amorphous In-Ga-Zn oxide (In:Ga:Zn = 1:2:1), Ga atom (neighbours O at 1.81, 1.82 and 1.90 Å; H at 1.61 Å; nearest metal Zn at 2.77 Å; 1.61 Å from the defect) at an O vacancy holding one H (charge +1; as H on metal; the missing O was bonded to 1 In, 2 Ga and 1 Zn; nearest metals Ga at 1.8 Å, Ga at 2.1 Å, In at 2.2 Å, Zn at 2.4 Å and Zn at 3.6 Å); HSE06 on r2SCAN geometries (remark: such values missed their lab check; a learned potential made the glass); nuclear quadrupole coupling constant C_Q of ⁷¹Ga -25.9 MHz; EFG asymmetry parameter η 0.70
amorphous In-Ga-O with In:Ga = 1:1, Ga atom (bonded to 5 O; 3.64 Å from the defect) at an O vacancy (charge +2; the missing O was bonded to 1 In and 2 Ga; nearest metals Ga at 2.3 Å, Ga at 2.3 Å, Ga at 2.6 Å, Ga at 2.8 Å and In at 3.1 Å); r2SCAN meta-GGA (remark: such values missed their lab check; a learned potential made the glass); nuclear quadrupole coupling constant C_Q of ⁷¹Ga -27.9 MHz; EFG asymmetry parameter η 0.19